At the r²SCAN level, the (1-10) surface plane of Na2Mn3O7 in P-1 shows an ionization energy of 3.1 eV. According to r²SCAN, rhombohedral Mn5Al8 has a formation energy of -0.2 eV per atom. In the lab, it shows a formation enthalpy of -40.8 kcal/mol (298 K). At the r²SCAN level, GdB3O6 (gadolinium metaborate) in C2/c shows a calculated band gap of 4.5 eV. At the diffusion Monte Carlo on cohesion (with LDA's fixed nodes, against r2SCAN+rVV10) level, K2Te3 (potassium tritelluride) in Pnma shows a correction by diffusion Monte Carlo to the cohesive energy of -0.08 eV per atom. According to HSE06, LaAgNb2O7 in I-4m2 has a calculated band gap of 2.6 eV. At the r²SCAN level, Ba3Sb2P in P-62m shows a shear modulus of 16 GPa and a Young's modulus of 42 GPa. According to r²SCAN, K2LiRuH6 in P-3m1 (remark: the magnetic order is undecided) has a magnetic moment of 0.1 μB per atom. At the HSE06 level, pyrite-type ruthenium disulfide shows a calculated least direct gap of 2.12 eV and a calculated band gap with spin-orbit coupling of 1.72 eV. In experiments on RuS2 (Pa-3), the smallest direct gap is 1.85 eV and the band gap is 1.3 eV. According to r²SCAN, Ti3PbC in Cmcm has a shear modulus of 77 GPa and a Young's modulus of 192 GPa. At the r²SCAN level, Zn2Sn2Sb3N in C2 shows a formation energy of 0.0 eV per atom. According to HSE06, Mg3MoN4 in I-42m has a calculated band gap of 3.7 eV. According to r2SCAN+rVV10, SnP2Se6 in R3 has a magnetic moment of 0.0 μB per atom.